baddeleyite-type HfO2, (Lu_{Hf} + Y_{Hf}) complex, charge -1, spin 1/2, about C1 symmetry, nucleus: Lu with 7 O at 2.16 to 2.29 Å, part of the defect, 2.24 Å from the atom with the most spin by r²SCAN on HSE06 geometries (remark: this charge is never the stable one; the isotropic part lacks core polarization) → Fermi contact hyperfine coupling of ¹⁷⁵Lu -20.8 MHz, anisotropic ¹⁷⁵Lu hyperfine constant b (A∥ = a + 2b) 2.89 MHz